At the LDA+U level, a (112̄0) slab of LiUO₃ (lithium uranium oxide) (space group R3c) (10.8 Å slab) shows a theoretical band gap of 2.79 eV.
At the DFT-r2SCAN level, a (101̄0) slab of Ni₂CuIn₂ intermetallic (space group P3̄m1) (10.7 Å slab) shows a theoretical band gap of 0.00 eV.
At the DFT-r2SCAN level, a (110) slab of MnFe₃ intermetallic (space group P4/mmm) (5.9 Å slab) shows a theoretical band gap of 0.00 eV.
According to HISS, a (010) slab of CsCo₃O₆ (cesium cobalt oxide) (space group C2/m) (8.4 Å slab) has a theoretical band gap of 2.45 eV.
At the DFT-HSE06 level, the (11-20) surface of CaNbO3 (space group R3c) (5.6 Å film) shows a theoretical band gap of 0.00 eV.
At the DFT-r2SCAN level, Ni3Fe (space group P4/nmm) shows a theoretical band gap of 0.00 eV.
According to DD-r2SCANH, Li₂TeF₆ (space group P312) has a theoretical band gap of 6.58 eV.
At the revTPSS level, HfSiC₂ (010) (space group Pmc2₁) (12.4 Å slab) shows a theoretical band gap of 0.27 eV.
Experimentally, bulk AuAl (monoclinic B31, P21/m) has a band gap of 0 eV (metallic, no gap). According to DFT (LDA), a (100) slab of AuAl intermetallic (space group Pnma) (9.3 Å slab) has a theoretical band gap of 0.00 eV.
At the DFT-HSE06 level, ZnCd₅S₂Se₄ (101̄0) (space group P31m) (12.6 Å slab) shows a theoretical band gap of 2.39 eV.
At the DFT-HSE06 level, GaIn₂P₂As (112̄0) (space group P3̄m1) (9.5 Å slab) shows a theoretical band gap of 0.00 eV.
At the DFT-HSE06 level, BaMnPF (space group P4/nmm) (remark: doubtful) shows a theoretical band gap of 0.49 eV.
At the DFT-r2SCAN level, a (110) slab of KBaSb (potassium barium antimonide) (space group F4̄3m) (17.3 Å slab) shows a theoretical band gap of 1.17 eV.
According to DFT-HSE06, the (100) surface of La4CoTe2 (space group I4/mmm) (7.3 Å film) has a theoretical band gap of 0.00 eV.
At the r2SCAN+D3(BJ) level, the (010) surface of YNbN2O (space group Pmc21) (12.3 Å film) shows a theoretical band gap of 2.28 eV.
According to DFT-PBEsol, a (100) thin film of CrRh₈ intermetallic (parent-cubic {110} orientation, thickness of about 8 Å, with replacement of the outermost rhodium by iridium) has a theoretical band gap of 0.00 eV.
At the DFT-HSE06 level, a (100) slab of Cs₂AuMnBr₆ (cesium gold manganese bromide) (space group I4/mmm) (7.7 Å slab) shows a theoretical band gap of 1.91 eV.
At the HISS level, Y₂NO (112̄0) (space group R3̄m) (10.2 Å slab) shows a theoretical band gap of 0.00 eV.
According to DFT-HSE06, BiCaS₂Br (010) (space group C2/m) (8.0 Å slab) has a theoretical band gap of 3.05 eV.
At the vdW-DF2 level, the (010) surface of AgCuNiSn (space group P21/m) (8.6 Å film) shows a theoretical band gap of 0.00 eV.
According to SCAN+rVV10, a (101̄0) slab of SrMg₂Ag₂Sn₂ intermetallic (space group R3̄m) (6.8 Å slab) has a theoretical band gap of 0.00 eV.
At the HISS level, a (110) slab of WNi₂ intermetallic (space group Immm) (4.2 Å slab) shows a theoretical band gap of 0.00 eV.
According to DFT-r2SCAN, YNi₂Cu₄ intermetallic (space group I4/mmm) has a theoretical band gap of 0.00 eV.
At the DFT-HSE06 level, a (010) slab of CdHg₂S₃ (cadmium mercury sulfide) (space group Imm2) (12.4 Å slab) shows a theoretical band gap of 1.57 eV.